Simulation summary

| Crystal | System | Functional | Remark | Ru 3d5/2 relative binding energy (substrate line set to zero) [eV] | Ru 3d5/2 XPS shift due to initial-state effects, measured from the substrate's own peak [eV] | Core-hole screening contribution to the Ru 3d5/2 BE shift relative to the substrate signal [eV] |
|---|---|---|---|---|---|---|
| clean (110) surface of RuAl | surface Ru atom (bonded to 6 Al and 4 Ru, and to 2 Si of the adsorbate; 0.1 Å above the adsorbate-free surface's top heavy atom) beside reacted Si2Cl6 (split into Cl3Si2 (on Ru) and 3 × Cl (on Al and Ru)), areal coverage of 1.00 per square nanometer | r2SCAN ΔSCF on r2SCAN+rVV10 geometries | its lab check passed, but had no case like this; other products may be lower | 0.69 | 0.48 | 0.21 |